DFT results

the Si_Hf substitutional defect in the TiN(001)/m-HfO2(010)/TiN(001) heterostructure with 7.5 O/nm² in excess (3.4 angstrom from the electrode's outer atomic plane at interface no. 1, inside monoclinic HfO2, bonding partners 7 O, 9.4×10¹³ per square centimetre) was studied in DFT-HSE06 (remark: one site in one model; the defect moves or rebonds away from this site; includes a wider rearrangement of the stack; another form of the defect shifts it differently; only its sign was checked against measurements), where its ΔΦB,n (> 0 when the effective work function increases) equals -0.13 eV. O_i in a TiN(001)/a-Ta2O5/TiN(001) stack with 5.2 extra O atoms/nm² (at a depth of 2.3 Å into the electrode from interface 1, 8.6×10¹³ cm⁻²) was studied in LAK (remark: one site in one model; the defect moves or rebonds away from this site; includes a wider rearrangement of the stack; only its sign was checked against measurements), where its ΔΦB,n (> 0 when the effective work function increases) equals -0.07 eV. interstitial hydrogen in an a-HfO2 stack contacted on both sides by Ti3AlC(001) electrodes (at interface 1, 0.9 Å away from the last atomic plane of the electrode, 7.2×10¹³ cm⁻²) was studied in DFT-r2SCAN (remark: one site in one model; the oxide holds a little charge at the Fermi level; only its sign was checked against measurements), where its ΔΦB,n (> 0 when the effective work function increases) equals 0.04 eV. one La atom replacing Ru in the Ru(0001)/a-SiO2/Ru(0001) structure with 1.1 added O per nm² (interface #1, 1.2 Å from the electrode's outermost atomic layer, first shell of 1 O and 9 Ru, 10.5×10¹³/cm²) was studied in DFT-r2SCAN (remark: one site in one model; the defect moves or rebonds away from this site; another form of the defect shifts it differently; only its sign was checked against measurements), where its ΔΦB,n (> 0 when the effective work function increases) equals -0.69 eV. Si on Hf's site in a stack of amorphous HfO2 between W(110) electrodes with 6.2 more O per nm² (3.2 Å from the electrode's outer plane at interface 1, in the amorphous HfO2, at a site bonded to 7 O, 8.8×10¹³ per cm²) was studied in DFT-r2SCAN (remark: one site in one model; includes a wider rearrangement of the stack; only its sign was checked against measurements), where its ΔΦB,n (> 0 when the effective work function increases) equals 0.02 eV. Within LAK, an N vacancy in an a-HfO2 stack contacted on both sides by TaN(001) electrodes (in the electrode, 4.5 Å from interface 1, coordinated by 6 Ta, 8.0×10¹³ cm⁻²) (remark: one site in one model; only its sign was checked against measurements) is found to have a ΔΦB,n (> 0 when the effective work function increases) of -0.01 eV. the La-for-Zr substitution in a metal-insulator-metal structure of orthorhombic Hf0.5Zr0.5O2 with TiN(111) contacts (interface 1, 2.5 Å from the electrode's outer plane, site bound to 6 O, 6.3×10¹³ /cm²) was studied in DFT-HSE06 (remark: one site in one model; the oxide holds a little charge at the Fermi level; run without spin; only its sign was checked against measurements), where its ΔΦB,n (> 0 when the effective work function increases) equals 0.03 eV. a W vacancy in a stack of amorphous SiO2 between W(110) electrodes with 1.8 more O per nm² (in the interfacial atomic layer of the electrode at interface 1, 2 O and 8 W nearest neighbours, areal density 8.8×10¹³ cm⁻²) was studied in DFT-r2SCAN (remark: one site in one model; only its sign was checked against measurements), where its ΔΦB,n (> 0 when the effective work function increases) equals 0.07 eV. O on N's site in a stack of amorphous HfO2 and amorphous SiO2 between TiN(001) electrodes with 1.7 more O per nm² (in the electrode's outer plane at interface 1 (with the amorphous HfO2), at a site bonded to 5 Ti, 8.6×10¹³ per cm²) was studied in DFT-HSE06 (remark: one site in one model; only its sign was checked against measurements), where its ΔΦB,n (> 0 when the effective work function increases) equals -0.04 eV. Within DFT-HSE06, the Nb_Al substitutional defect in an Mo(110)/amorphous Al2O3/Mo(110) metal-insulator-metal stack (interface 1, 2.4 Å from the electrode's outer plane, site bound to 4 O, 8.9×10¹³ /cm²) (remark: one site in one model; includes another atom's leaving its site; includes a wider rearrangement of the stack; only its sign was checked against measurements) is found to have a ΔΦB,n (> 0 when the effective work function increases) of -0.08 eV. F on O's site in a stack of amorphous Al2O3 between TaN(001) electrodes with 4.8 more O per nm² (2.1 Å from the electrode's outer plane at interface 1, at a site bonded to 2 Al + 1 Ta, 8.0×10¹³ per cm²) was studied in LAK (remark: one site in one model; only its sign was checked against measurements), where its ΔΦB,n (> 0 when the effective work function increases) equals -0.17 eV. substitutional Al on the Hf site in the Pt(111)/m-HfO2(010)/Pt(111) metal–insulator–metal stack (3.1 angstrom from the electrode's outer atomic plane at interface no. 1, inside monoclinic HfO2, bonding partners 7 O, 9.4×10¹³ per square centimetre) was studied in DFT-HSE06 (remark: one site in one model; the defect moves or rebonds away from this site; run without spin; only its sign was checked against measurements), where its ΔΦB,n (> 0 when the effective work function increases) equals 0.13 eV. interstitial O in a stack of a-Al2O3 between W(110) electrodes, O-enriched by 6.2 per nm² (at a depth of 3.3 Å into the electrode from interface 1, 8.8×10¹³ cm⁻²) was studied in LAK (remark: one site in one model; only its sign was checked against measurements), where its ΔΦB,n (> 0 when the effective work function increases) equals 0.00 eV. interstitial-type B defect in an electrode/dielectric/electrode stack of Ru(0001) and amorphous HfO2 (at interface 1, 1.5 Å away from the last atomic plane of the electrode, 10.5×10¹³ cm⁻²) was studied in DFT-HSE06 (remark: one site in one model; run without spin; only its sign was checked against measurements), where its ΔΦB,n (> 0 when the effective work function increases) equals -0.18 eV. O interstitial in an electrode/dielectric/electrode stack of (010)-oriented monoclinic HfO2 between Mo(110) (at a depth of 3.4 Å into the electrode from interface 1, 9.4×10¹³ cm⁻²) was studied in DFT-PBEsol (remark: one site in one model; only its sign was checked against measurements), where its ΔΦB,n (> 0 when the effective work function increases) equals 0.01 eV. Within DFT-HSE06, H on O's site in a stack of orthorhombic Hf0.5Zr0.5O2 between W(001) electrodes with 6.0 more O per nm² (interface #1, 1.2 Å from the electrode's outermost atomic layer, first shell of 1 W and 2 Zr, 7.5×10¹³/cm²) (remark: one site in one model; the defect moves or rebonds away from this site; includes another atom's leaving its site; includes a wider rearrangement of the stack; only its sign was checked against measurements) is found to have a ΔΦB,n (> 0 when the effective work function increases) of -0.09 eV. Within DFT-r2SCAN, interstitial nitrogen in an a-Al2O3 stack contacted on both sides by TiN(001) electrodes (at interface 1, 1.7 Å away from the last atomic plane of the electrode, 8.6×10¹³ cm⁻²) (remark: one site in one model; includes a wider rearrangement of the stack; another form of the defect shifts it differently; only its sign was checked against measurements) is found to have a ΔΦB,n (> 0 when the effective work function increases) of 0.50 eV. Within DFT-PBEsol, interstitial O in a TiN(001)/m-ZrO2(010)/TiN(001) stack (at interface 2, 2.1 Å away from the last atomic plane of the electrode, 9.2×10¹³ cm⁻²) (remark: one site in one model; the defect moves or rebonds away from this site; includes a wider rearrangement of the stack; the oxide holds a little charge at the Fermi level; only its sign was checked against measurements) is found to have a ΔΦB,n (> 0 when the effective work function increases) of 0.11 eV. interstitial F in a stack of amorphous SiO2 between Mo(110) electrodes with 1.8 more O per nm² (2.8 Å inside the electrode from interface 1, 8.9×10¹³ per cm²) was studied in DFT-HSE06 (remark: one site in one model; includes a wider rearrangement of the stack; only its sign was checked against measurements), where its ΔΦB,n (> 0 when the effective work function increases) equals -0.08 eV. Al on Hf's site in a stack of monoclinic HfO2(001) between TaC(001) electrodes (2.2 Å from the electrode's outer plane at interface 1, at a site bonded to 1 C + 5 O, 7.5×10¹³ per cm²) was studied in DFT-HSE06 (remark: one site in one model; only its sign was checked against measurements), where its ΔΦB,n (> 0 when the effective work function increases) equals 0.16 eV.